DFT results

1. Sn3Fe(100) surface (Cmce): r2SCAN surface energy 0.40 J/m²
2. Sr20Ge11(111) surface (Amm2): r2SCAN surface energy 0.58 J/m²